We ran PBEsol on Ti1 V2 W1 (Immm, #71) ((100)-plane biaxial strain: -1%) and found that its calculated E_g is 0.0 eV.
When Pd8 Zr1 (I4/mmm, #139) is calculated with r²SCAN, the bulk modulus B is 182 GPa.
We ran MACE-MPA-0 (machine-learned potential) on SiAs2O7 (P63/m) (remark: without LO-TO splitting) and found that its maximum zone-center phonon frequency (no LO-TO splitting) is 987 cm-1.
When Al2 C1 In1 (P6_3/mmc, #194) is calculated with MACE-MPA-0 (machine-learned potential), the c11 is 173.0 GPa, the c12 is 60.93 GPa, the c13 is 18.37 GPa, the c33 is 116.1 GPa and the c44 is -8.47 GPa.